DFT results

We ran r2SCAN meta-GGA on substitutional N on the O site next to an O monovacancy in baddeleyite-type HfO₂ (charge state -1, at the O site coordinated by 4 Hf at 2.14–2.25 Å) and found that its Bader charge of O (one atom 5.3 Å from the defect's centre) is -1.30 e.